- aluminum (Al) [Fm-3m, No. 225], compression ∥ [110], all other σ_ij = 0: r²SCAN distance between the Al-Al neighbours that the load stretches most (at 0% compressive strain) 2.820 Å, distance between the Al-Al neighbours that the load stretches most (at 0.8% compressive strain) 2.825 Å, distance between the Al-Al neighbours that the load stretches most (at 2% compressive strain) 2.833 Å, distance between the Al-Al neighbours that the load stretches most (at 4% compressive strain) 2.848 Å, distance between the Al-Al neighbours that the load stretches most (at 6% compressive strain) 2.863 Å, distance between the Al-Al neighbours that the load stretches most (at 8% compressive strain) 2.878 Å